Task: estimate the TASK result for an O vacancy with added N near the interface of amorphous SiO2 on monolayer MoS2 (1.8 Å deep in a-SiO2, measured from interface 1) (remark: one site in one model; the same calculation in HSE06 missed its lab check).
Answer: trap energy above the valence band of 1L MoS2, 0/-1 transition 0.79 eV